Calculated properties

Ruddlesden-Popper phase Ba$_{2}$ZrO$_{4}$, (001) film at -2% biaxial strain, space group Cmce, the ideal Ruddlesden-Popper cell's axes a ≤ b / DFT-LDA (remark: not checked against measurements) / lattice parameter a: 4.058 Å / length of lattice vector b: 4.058 Å / c: 13.430 Å / unit-cell volume per formula unit (V/Z): 110.60 Å³ / average bond angle at anions shared by neighboring octahedra: 172.9 degrees
aluminum-doped TiO$_{2}$ anatase (4 Al in place of titanium and 2 vacant oxygen sites in 16 formula units), lowest-energy config. found, stress = 0, SG P$\bar{1}$, ideal anatase axes, a ≤ b / GGA-PBEsol (remark: not checked against measurements; a lower form of the anatase cell exists) / lattice parameter a: 3.557 Å / length of lattice vector b: 3.834 Å / c: 9.918 Å / unit-cell volume per formula unit (V/Z): 33.59 Å³ / maximum deviation of the cell angles from 90°: 6.5 degrees
wurtzite AlN co-doped with Ca (16.7% of cation sites) and Si (16.7% of cation sites), (0001) thin film under 0% biaxial strain, one quasirandom Al$_{32}$Ca$_{8}$Si$_{8}$N$_{48}$ supercell / r²SCAN+rVV10 (remark: not checked against measurements) / lattice parameter a: 3.181 Å / lattice parameter c: 5.078 Å
layered perovskite Sr$_{3}$Ti$_{2}$O$_{7}$ (Ruddlesden-Popper type) with Pb occupying 1 of the Sr sites in every 2 formula units, stress-free, space group P1, the ideal Ruddlesden-Popper cell's axes a ≤ b / r²SCAN+rVV10 (remark: not checked against measurements) / lattice parameter a: 3.890 Å / length of lattice vector b: 3.900 Å / c: 20.383 Å / unit-cell volume per formula unit (V/Z): 154.61 Å³ / average bond angle at anions shared by neighboring octahedra: 176.7 degrees / maximum deviation of the cell angles from 90°: 0.6 degrees
GeO$_{2}$ in its anatase form, I41/amd, stress-free, parent anatase axes with a ≤ b / r²SCAN+rVV10 / lattice parameter a: 3.705 Å / length of lattice vector b: 3.705 Å / c: 9.021 Å / unit-cell volume per formula unit (V/Z): 30.96 Å³
anatase polymorph of TiO$_{2}$ with substitution of 2 Ti by Ta and 2 O by N in every 8 formula units, energetically preferred among sampled configurations, mechanically free, P2221 structure, axes a ≤ b of the anatase parent cell / DFT-LDA (remark: not checked against measurements) / lattice parameter a: 3.785 Å / length of lattice vector b: 3.785 Å / c: 9.632 Å / unit-cell volume per formula unit (V/Z): 34.50 Å³ / maximum deviation of the cell angles from 90°: 0.1 degrees
Heusler Rh2CuSn (Fm-3m) / RPBE / lattice parameter a: 6.263 Å; vs experiment: a = 6.146 Å (Heusler)
yttrium-doped wurtzite AlN (16.7% of cation sites), (0001) thin film under +2% biaxial strain, one quasirandom Al$_{40}$Y$_{8}$N$_{48}$ supercell / r²SCAN+rVV10 (remark: not checked against measurements) / lattice parameter a: 3.288 Å / lattice parameter c: 4.991 Å
TaBe3 (R-3m) / r²SCAN / a (hexagonal axes): 4.546 Å / cell dimension c referred to hexagonal axes: 20.866 Å
perovskite cell of 8 SrTiO$_{3}$ units with co-substitution of 2 Sr by Y and 2 Ti by Al, one quasirandom arrangement, vanishing stress tensor, sp. gr. P1, pseudocubic directions labeled so that a ≤ b ≤ c / GGA-PBEsol (remark: not checked against measurements) / lattice parameter a: 3.832 Å / length of lattice vector b: 3.845 Å / c: 3.847 Å / unit-cell volume per formula unit (V/Z): 56.68 Å³ / average bond angle at anions shared by neighboring octahedra: 162.4 degrees / maximum deviation of the cell angles from 90°: 0.2 degrees
wurtzite Al$_{0.75}$Sc$_{0.25}$N co-doped with Mg (4.17% of cation sites) and Si (4.17% of cation sites), stress-free, Al$_{32}$Sc$_{12}$Si$_{2}$Mg$_{2}$N$_{48}$ SQS supercell, one configuration / r²SCAN+rVV10 (remark: not checked against measurements) / lattice parameter a: 3.224 Å / lattice parameter c: 4.996 Å
Al$_{0.75}$Sc$_{0.25}$N in the zinc blende structure with zinc occupying 6.25% of the cation sites and compensating vacancies at 2.08% of the nitrogen sites, stress-free, Al$_{33}$Sc$_{12}$Zn$_{3}$N$_{47}$ SQS supercell, one configuration / r²SCAN+rVV10 (remark: not checked against measurements) / lattice parameter a: 4.498 Å